Calculated properties

formula, case, theory, remark, energy of the final state relative to the neutral dangling bond alone and HCl in the gas [eV]
"near-interface Si dangling bond (back bonds: 2 Si, 1 O) in SiO₂ on Si(001)", "1.2 Å into the Si from interface 1, total charge 0, reaction: Si• + HCl → Si-Cl + H", r2SCAN+rVV10, "one path at one site in one model; the released atom ends up bonded, not free; an end point may not be fully relaxed; the path dips below its end; not checked against measurements", -0.89